Computed values

Q: What does MACE-MPA-0 (machine-learned potential) give for Sr3Hg2 (P4/mbm)?
A: The volume is 37 Å³/atom.

Q: What does MEAM (force field) give for Si3C (P-4m2)?
A: The volume is 15 Å³/atom.